Simulation summary

compound & system & method & remark & ionisation energy (face near the dopants) [eV] & ionisation energy (far face) [eV] & electron affinity (face near the dopants) [eV] & electron affinity (far face) [eV] & calculated band gap (counting any surface states) [eV] \\
\hline
unsupported 7-cation-layer slab model of the (0001) surface of α-Al$_2$O$_3$ (corundum, R$\bar{3}$c) & indexed on a 4.8 × 4.8 × 13.0 Å cell, 2×2 cell, bare, doped with 1 Y for Al per 78 Å² cell, dopants in the outermost cation layer & r2SCAN+rVV10 & not checked against measurements; the k-mesh can miss a band edge & 5.15 & 6.52 & 0.98 & 2.35 & 4.17 \\